Crystal & Symmetry & Method & Mass-specific isochoric heat capacity at 298 K [J/(g K)] \\
\hline
Sr2Zn2O2TeS & P3m1 & r²SCAN & 0.362 \\
tetragonal MgZnS$_{2}$ & P-4m2, No. 115 & r²SCAN & 0.576 \\